## planar-constrained hexagonal h-Al$_{0.75}$Sc$_{0.25}$N with 8.33% of the cations replaced by Zn and 8.33% by Ti, stress-free, one quasi-random Al28Sc12Ti4Zn4N48 cell
r²SCAN+rVV10 results
effective number of nearest neighbors of Al: 4.5
average bond length of Al: 1.965 Å
effective number of nearest neighbors of Ti: 4.6
average bond length of Ti: 1.980 Å
effective number of nearest neighbors of Sc: 4.9
average bond length of Sc: 2.111 Å

## layered hexagonal (held flat) AlN with Mg on 8.33% of the cation sites and Si on 8.33% of the cation sites, clamped to the wurtzite phase's (0001) plane at -1% biaxial strain, one quasi-random Al40Mg4Si4N48 cell
r²SCAN+rVV10 results
effective number of nearest neighbors of Al: 3.4
average bond length of Al: 1.801 Å
effective number of nearest neighbors of Mg: 3.7
average bond length of Mg: 1.915 Å
effective number of nearest neighbors of Si: 3.4
average bond length of Si: 1.711 Å

## planar-constrained hexagonal h-Al$_{0.67}$Sc$_{0.33}$N with 4.17% of the cations replaced by Mg and 4.17% by Si, stress-free, one quasi-random Al28Sc16Si2Mg2N48 cell
r²SCAN+rVV10 results
effective number of nearest neighbors of Al: 4.6
average bond length of Al: 1.976 Å
effective number of nearest neighbors of Sc: 4.8
average bond length of Sc: 2.109 Å
effective number of nearest neighbors of Si: 4.5
average bond length of Si: 1.869 Å

## (Ga, Lu)-codoped AlN in the rocksalt structure (4.17% and 4.17% of cation sites, respectively), stress-free, one quasi-random Al44Ga2Lu2N48 cell
r²SCAN+rVV10 results
effective number of nearest neighbors of Al: 5.9
average bond length of Al: 2.030 Å
effective number of nearest neighbors of Lu: 6.0
average bond length of Lu: 2.180 Å
effective number of nearest neighbors of Ga: 6.0
average bond length of Ga: 2.077 Å